Calculated properties

crystal, space group, system, theory, remark, result
AgGa2PSe2, I-4m2, -, PBEsol, -, volume 23 Å³ per atom
CGe7, Amm2, +1.6% biaxial strain in the (001) plane, GFN1-xTB (tight binding), -, "density of states within about 0.2 eV of the Fermi level 0.155 states/eV per atom; energy relative to the unstrained cell 3.997 meV/atom; mean in-plane stress, positive in tension 1.776 GPa"
CdMgS4Zn2, R3m, "-3.6% uniaxial strain along [11-20], other dimensions held", PBEsol+U, -, calculated band gap 1.6 eV
NTi3, P6322, -, PBEsol, doubtful, phonon-limited resistivity at 300 K 72 μΩ cm